formula & symmetry & system & functional & remark & result \\
\hline
SnSi$_4$C$_5$ & No. 119 & - & DFT-PBEsol & doubtful & hole eff. mass (directional harmonic avg.) 0.524 m₀ \\
Co2Si-type Ni$_2$Ge & - & (100) biaxial strain, ε = -0.5% & PET-MAD-S 1.6 (machine-learned potential) & - & energy relative to the unstrained structure 0.458 meV atom⁻¹; average in-plane normal stress (+ tensile, − compressive) -1.205 GPa \\
AgAl & No. 166 & +2.4% [0001] uniaxial strain & DFT-PBE & - & atomic volume 17 Å3/atom \\
CuGaS$_2$ & No. 156 & - & DFT-PBE & - & DOS near E$_F$ (about ±0.2 eV) 0.128 states/eV per atom; relative energy vs. the I$\bar{4}$2d polymorph 97.54 meV atom⁻¹ \\
Ge$_3$Si$_3$N$_8$ & No. 5 & (001) biaxial strain, ε = +1.6% & PBEsol+D3(BJ) & - & calculated lowest direct bandgap 2.823 eV \\
SnGe & No. 44 & - & DFT-r2SCAN & - & unit-cell parameter a 4.324 Å; b 4.338 Å; length of lattice vector c 30.78 Å; theoretical density 5.503 g cm⁻³; mean distance to the closest neighbouring atom 2.622 Å; shortest Ge–neighbor distance in the first coordination shell 2.544 Å \\
MgHgZn3S5 & R3m & - & PW91 & - & elastic stiffness c13 41.17 GPa; elastic stiffness c33 113.1 GPa; elastic stiffness c44 19.74 GPa; Poisson's ratio (Voigt–Reuss–Hill average) 0.339; longitudinal acoustic velocity (polycrystalline average) 4.613 km s⁻¹; isotropic aggregate V$_S$ 2.278 km s⁻¹ \\
SnSi2C3 & P3m1 & -1% biaxial strain in the (0001) plane & DFT-PBE & - & atomic volume 13 Å3/atom \\